DFT results

## BaSrCoNiO5 (Pmmm), at 4 GPa
PBE+U results
remark: doubtful: the run may have ended in a false, metastable or unconverged electronic or spin state
net magnetic moment μ: 0.6 Bohr magnetons per atom

## La₂FeAlO₆ (#123)
DFT (PBEsol) results
remark: doubtful
net magnetic moment μ: 0.2 Bohr magnetons per atom

## Li₄CuCoO₄ (#10), +1% biaxial strain in (001), no Poisson relaxation
RPBE results
net magnetic moment μ: 0.1 Bohr magnetons per atom

## CoAgCuPd (#156), (0001) in-plane biaxial strain of +2.4%
DFT (PBEsol) results
net magnetic moment μ: 0.5 Bohr magnetons per atom

## Mn4V2O9 (P-3c1)
r2SCAN meta-GGA results
net magnetic moment μ: 0.0 Bohr magnetons per atom

## TbAg₂Ga (#225)
DFT (PBE) results
net magnetic moment μ: 1.5 Bohr magnetons per atom

## Fe₇Ni (#229)
DFT (PBEsol) results
net magnetic moment μ: 2.3 Bohr magnetons per atom

## layered perovskite distrontium ruthenate (#139)
DFT (PBEsol) results
net magnetic moment μ: 0.0 Bohr magnetons per atom